Calculated properties

Q: What does DFT (r2SCAN) give for orthorhombic BaSr2Ag (Pnma)?
A: The mean Bader basin volume (Ba) is 43.5 Å³, the mean Bader basin volume (Sr) is 38.8 Å³ and the mean Bader basin volume (Ag) is 61.0 Å³.

Task: estimate the DFT (r2SCAN) result for tetragonal BaMg12 (I4/mmm).
Answer: mean Bader basin volume (Ba) 31.4 Å³ and mean Bader basin volume (Mg) 20.5 Å³

Task: estimate the r2SCAN+U result for triclinic SrCu(SO4)2 (P-1).
Answer: mean Bader basin volume (Sr) 17.0 Å³, mean Bader basin volume (Cu) 9.1 Å³, mean Bader basin volume (S) 3.4 Å³ and mean Bader basin volume (O) 13.5 Å³

Q: What does r2SCAN+U give for monoclinic KCe2Br6 (C2/m)?
A: The mean Bader basin volume (K) is 23.5 Å³, the mean Bader basin volume (Ce) is 23.2 Å³ and the mean Bader basin volume (Br) is 46.4 Å³.

Task: estimate the DFT (r2SCAN) result for tetragonal CeIrIn5 (P4/mmm).
Answer: mean Bader basin volume (Ce) 21.9 Å³, mean Bader basin volume (Ir) 25.0 Å³ and mean Bader basin volume (In) 23.7 Å³

Q: What does DFT (r2SCAN) give for orthorhombic AcMg2Pt (Cmcm)?
A: The mean Bader basin volume (Ac) is 30.5 Å³, the mean Bader basin volume (Mg) is 12.3 Å³ and the mean Bader basin volume (Pt) is 44.6 Å³.

Q: What does r2SCAN+rVV10 give for triclinic C8H3Br2NO2 (P-1)?
A: The mean Bader basin volume (C) is 9.3 Å³, the mean Bader basin volume (H) is 4.8 Å³, the mean Bader basin volume (O) is 18.9 Å³, the mean Bader basin volume (N) is 13.6 Å³ and the mean Bader basin volume (Br) is 34.4 Å³.

Q: What does DFT (r2SCAN) give for Y2In3Ge (Pmm2)?
A: The mean Bader basin volume (Y) is 18.2 Å³, the mean Bader basin volume (In) is 28.3 Å³ and the mean Bader basin volume (Ge) is 26.6 Å³.

Task: estimate the DFT (r2SCAN) result for Ce2O2S (P-3m1).
Answer: mean Bader basin volume (Ce) 18.8 Å³, mean Bader basin volume (O) 14.7 Å³ and mean Bader basin volume (S) 28.2 Å³

Q: What does DFT (r2SCAN) give for KBa4Sb3O12 (Im-3m)?
A: The mean Bader basin volume (K) is 13.7 Å³, the mean Bader basin volume (Ba) is 23.1 Å³, the mean Bader basin volume (Sb) is 9.3 Å³ and the mean Bader basin volume (O) is 13.9 Å³.

Q: What does DFT (r2SCAN) give for V4Rh2Pt3 (C2/m)?
A: The mean Bader basin volume (V) is 10.1 Å³, the mean Bader basin volume (Rh) is 15.5 Å³ and the mean Bader basin volume (Pt) is 18.9 Å³.

Q: What does r2SCAN+U give for monoclinic Ba4CePu3O12 (Cm)?
A: The mean Bader basin volume (Ba) is 24.4 Å³, the mean Bader basin volume (Ce) is 15.3 Å³, the mean Bader basin volume (Pu) is 15.8 Å³ and the mean Bader basin volume (O) is 15.1 Å³.

Q: What does DFT (r2SCAN) give for LaZrCu10 (Pmmm)?
A: The mean Bader basin volume (La) is 20.8 Å³, the mean Bader basin volume (Zr) is 15.3 Å³ and the mean Bader basin volume (Cu) is 13.9 Å³.

Q: What does r2SCAN+rVV10 give for orthorhombic Cs3TlAs2 (Ibam)?
A: The mean Bader basin volume (Cs) is 41.2 Å³, the mean Bader basin volume (Tl) is 26.5 Å³ and the mean Bader basin volume (As) is 43.8 Å³.

Q: What does r2SCAN+rVV10 give for Na3TlAs2 (Ibam)?
A: The mean Bader basin volume (Na) is 10.8 Å³, the mean Bader basin volume (Tl) is 37.0 Å³ and the mean Bader basin volume (As) is 50.0 Å³.

Q: What does DFT (r2SCAN) give for tetragonal La2MnIr4Si3 (P-4m2)?
A: The mean Bader basin volume (La) is 19.5 Å³, the mean Bader basin volume (Mn) is 11.5 Å³, the mean Bader basin volume (Ir) is 22.9 Å³ and the mean Bader basin volume (Si) is 12.0 Å³.

Q: What does DFT (r2SCAN) give for hexagonal Zr4GeC2Bi (P-6m2)?
A: The mean Bader basin volume (Zr) is 14.0 Å³, the mean Bader basin volume (Ge) is 25.1 Å³, the mean Bader basin volume (C) is 15.2 Å³ and the mean Bader basin volume (Bi) is 29.9 Å³.

Q: What does DFT (r2SCAN) give for orthorhombic CaYCu2 (Amm2)?
A: The mean Bader basin volume (Ca) is 14.9 Å³, the mean Bader basin volume (Y) is 19.7 Å³ and the mean Bader basin volume (Cu) is 27.5 Å³.

Q: What does DFT (r2SCAN) give for rhombohedral SrMgPdAg (R3m)?
A: The mean Bader basin volume (Sr) is 21.6 Å³, the mean Bader basin volume (Mg) is 8.8 Å³, the mean Bader basin volume (Pd) is 35.4 Å³ and the mean Bader basin volume (Ag) is 32.7 Å³.

Q: What does DFT (r2SCAN) give for hexagonal Ta4GeC2S (P-6m2)?
A: The mean Bader basin volume (Ta) is 12.5 Å³, the mean Bader basin volume (Ge) is 19.6 Å³, the mean Bader basin volume (C) is 11.5 Å³ and the mean Bader basin volume (S) is 18.5 Å³.

Task: estimate the r2SCAN+rVV10 result for orthorhombic SrCeAgSe3 (Cmcm).
Answer: mean Bader basin volume (Ag) 20.7 Å³, mean Bader basin volume (Sr) 20.0 Å³, mean Bader basin volume (Ce) 20.7 Å³ and mean Bader basin volume (Se) 33.1 Å³

Q: What does r2SCAN+rVV10 give for LaBr2F (P63/mmc)?
A: The mean Bader basin volume (La) is 19.4 Å³, the mean Bader basin volume (Br) is 37.4 Å³ and the mean Bader basin volume (F) is 12.0 Å³.

Q: What does DFT (r2SCAN) give for triclinic magnesium pyrovanadate?
A: The mean Bader basin volume (Mg) is 4.8 Å³, the mean Bader basin volume (V) is 7.1 Å³ and the mean Bader basin volume (O) is 15.5 Å³.

Task: estimate the DFT (r2SCAN) result for hexagonal cuprous bromide (CuBr) (P6_3/mmc).
Answer: mean Bader basin volume (Cu) 15.6 Å³ and mean Bader basin volume (Br) 29.0 Å³

Task: estimate the DFT (r2SCAN) result for orthorhombic TlCuPu2S4 (Cmcm).
Answer: mean Bader basin volume (Tl) 29.7 Å³, mean Bader basin volume (Cu) 13.3 Å³, mean Bader basin volume (Pu) 20.5 Å³ and mean Bader basin volume (S) 27.3 Å³

Task: estimate the r2SCAN+rVV10 result for monoclinic Tl4SiS4 (Cc).
Answer: mean Bader basin volume (Tl) 30.0 Å³, mean Bader basin volume (Si) 5.6 Å³ and mean Bader basin volume (S) 29.2 Å³

Q: What does DFT (r2SCAN) give for Mg2BiN (R-3m)?
A: The mean Bader basin volume (Mg) is 5.8 Å³, the mean Bader basin volume (Bi) is 37.0 Å³ and the mean Bader basin volume (N) is 21.7 Å³.

Task: estimate the DFT (r2SCAN) result for monoclinic Pd6AgAu (C2/m).
Answer: mean Bader basin volume (Pd) 15.3 Å³, mean Bader basin volume (Ag) 14.9 Å³ and mean Bader basin volume (Au) 17.2 Å³

Task: estimate the r2SCAN+rVV10 result for tetragonal RbAg2Br4 (P4_2/mmc).
Answer: mean Bader basin volume (Rb) 27.5 Å³, mean Bader basin volume (Ag) 24.9 Å³ and mean Bader basin volume (Br) 38.7 Å³

Q: What does DFT (r2SCAN) give for monoclinic RaCrN3 (P2_1/m)?
A: The mean Bader basin volume (Ra) is 27.5 Å³, the mean Bader basin volume (Cr) is 9.2 Å³ and the mean Bader basin volume (N) is 14.1 Å³.

Task: estimate the DFT (r2SCAN) result for tetragonal ordered ZnSn0.5Si0.5As2 (I-4).
Answer: mean Bader basin volume (Zn) 16.0 Å³, mean Bader basin volume (Sn) 24.2 Å³, mean Bader basin volume (Si) 14.1 Å³ and mean Bader basin volume (As) 29.1 Å³

Task: estimate the DFT (r2SCAN) result for tetragonal VCo4Al5 (P4/mmm).
Answer: mean Bader basin volume (V) 14.3 Å³, mean Bader basin volume (Co) 18.3 Å³ and mean Bader basin volume (Al) 6.6 Å³